Calculated properties

According to GGA-PBE, the (010) surface of orthorhombic MgSiN2 in Pna21 (13.0 Å film) has an ionization potential of 5.46 eV.
At the r²SCAN level, a two-dimensional crystal of monoclinic indium(II) selenide (2 monolayers) shows an ionization potential of 5.65 eV.
At the r2SCAN+rVV10 level, the (001) diamond cubic elemental silicon surface in #227 (H-terminated 4.1 Å slab) shows an ionization potential of 5.86 eV.
According to HSE06@PBE, the (10-10) 4H-carborundum surface (H-terminated 10.7 Å slab) has an ionization potential of 5.60 eV.